First-principles data

The (10-10) surface of MgZr6Bi2 [P-62m] (20.2 Å film) was studied in r2SCAN+SOC, where its density of states within about 0.2 eV of the Fermi energy equals 0.835 states/eV per atom. Ni2Pt2Pd2Fe3 [#8] was studied in optB88-vdW (remark: doubtful: it includes the strain energy of another functional's geometry), where its mixing enthalpy with respect to C2/m Fe3Pt4Ni2 and C2/m Fe3Pd4Ni2 equals -6.392 meV/atom. Within DFT-LDA, MnCr2Se4 [P-1] is found to have a largest local magnetic moment (spin contribution) of 4.185 μ_B. Pt5Fe [#189] was studied in MEAM (force field), where its bulk modulus B_0 equals 271 GPa.